CuPt-ordered Ga0.5Al0.5As(11-20) slab, thickness t = 10.1 Å; MACE-MPA-0 (machine-learned potential); surface energy: 0.62 J/m²
GaSb(110) slab (space group #123), thickness t = 5.8 Å; PET-MAD-S 1.6 (machine-learned potential); surface energy: 0.31 J/m²
O2Si(100) slab (space group #141), thickness t = 3.5 Å; non-SCC DFTB (tight binding); surface energy: 0.87 J/m² [lab value: O2Si (amorphous): mean surface energy 0.259 J/m² (296 K, surface in air, HF solution calorimetry)]
MnP-type TeZr(001) slab, thickness t = 10.6 Å; WC (remark: doubtful: it includes the strain energy of another functional's geometry); surface energy: 1.24 J/m²
Pt(001) slab (space group #225), thickness t = 11.9 Å; PBE+rVV10L; surface energy: 2.28 J/m² [lab value: Pt (Fm-3m): mean surface energy 2.28 J/m² (polycrystal)]
CHfZr(100) slab (space group #31), thickness t = 10.0 Å; PET-OMat-S (machine-learned potential); surface energy: 2.29 J/m²
ordered In0.4Ga0.6As(11-20) slab (space group #160), thickness t = 4.1 Å; DFT (PBEsol); surface energy: 0.48 J/m²
Bi2Ca4O(100) slab (space group #139), thickness t = 11.7 Å; DFT (PBEsol); surface energy: 0.92 J/m²
β-NaFeO2-type MgN2Si(010) slab, thickness t = 12.9 Å; DFT (r2SCAN) (remark: doubtful: it includes the strain energy of another functional's geometry); surface energy: 2.18 J/m²
AsFeNa(100) slab (space group #129), thickness t = 9.7 Å; DFT (r2SCAN) (remark: doubtful: it includes the strain energy of another functional's geometry); surface energy: 1.13 J/m²
TiCoSi4 (space group Amm2), (010) surface, 5.2 Å film; MACE-MPA-0 (machine-learned potential) (remark: doubtful: the cell's symmetry or starting geometry may have kept it from a lower structure); surface energy: 1.41 J/m²
Pt2GeSi (space group Pmma), (100) surface, 9.9 Å film; WC (remark: doubtful: it includes the strain energy of another functional's geometry); surface energy: 0.91 J/m²
PbSc3(100) slab (space group #139), thickness t = 6.5 Å; DFT (PBE) (remark: doubtful: it includes the strain energy of another functional's geometry); surface energy: 1.07 J/m²
body-centered cubic Nb(111) slab, thickness t = 10.5 Å; DFT (PBEsol) (remark: doubtful: it includes the strain energy of another functional's geometry); surface energy: 2.63 J/m² [lab value: Nb (Im-3m): mean surface energy 2.1 J/m² (high temperature, printed temperature unit doubtful)]
CaMg(11-20) slab (space group #166), thickness t = 14.8 Å; DFT (PBE); surface energy: 0.48 J/m²
O2V(R), (100)-oriented surface, thickness t = 4.5 Å; DFT (PBEsol); surface energy: 0.83 J/m²